DFT results

Q: What does r2SCAN molecular dynamics give for one impact of a neutral 25 eV Ar atom on Si(111):Cl (1 Cl on each outermost Si) (normal incidence, impact parameter 1.72 Å to Cl (2.1 Å above the top) and 1.72 Å to Si (at the top), slab at 0 K, depths below the host's highest atom, negative above it) (remark: one trajectory, not a mean)?
A: The ΔE_pot(t = 210.6 fs) is 11.55 eV, the ΔE_pot(t = 252.2 fs) is 10.56 eV and the ΔE_pot(t = 672.5 fs) is 4.78 eV.